Computed values

According to r2SCAN meta-GGA, S occupying a Ru site at the coincidence-site-lattice Σ9 (221)[11̄0] symmetric tilt boundary in CsCl-type RuAl (replacing Ru at the most open boundary site, coverage of one solute atom per 0.80 nm²) (remark: not checked against measurements; the solute relaxes over 1 Å off that site) has a segregation energy from a substitutional site in bulk RuAl (negative if bound) of -0.54 eV.